Te substituting for I (3-fold site) in SrIn2I4 (C2/m) (1 in 20) was studied in hybrid DFT (HSE06), where its calculated maximum bandgap in the neighbourhood of the Fermi energy equals 1.811 eV, its net spin magnetic moment per cell equals 1 μ_B and its maximum local spin moment equals 0.226 μ_B. Measurements on Al2O3 (α, R-3c) find a band gap of 8.8 eV (direct). Within HISS, Rh2O3(II)-type aluminum(III) oxide is found to have a calculated maximum bandgap in the neighbourhood of the Fermi energy of 8.896 eV and a calculated gap between the highest occupied and lowest unoccupied levels of 8.896 eV.